Computed values

Calculations on KBTiO4 (space group I-4) with PBEsol+DMFT yield a largest local d moment surviving at long times in the paramagnet of 0.038 Bohr magnetons and a maximum equal-time d-shell moment of 1.237 Bohr magnetons.

With HSE06, we obtain for K2Ag2Cd2Se3S (space group P1) a calculated band gap of 2.6 eV.